First-principles data

B solute at the Σ17 (530)[001] symmetrical tilt GB in bcc Mo, one solute atom per 0.87 nm² by RPBE (remark: the same calculation in r2SCAN missed its lab check) → segregation energy from an interstitial site in bulk Mo (negative if bound) (most stable site) -2.95 eV